Q: What does DFT-PBEsol give for AlCo₇ [Fm3̄m] (uniaxial strain ε = -0.75% along [001])?
A: The wavenumber of the lowest-lying optical phonon at the Brillouin zone centre (negative if imaginary) is 94.67 1/cm.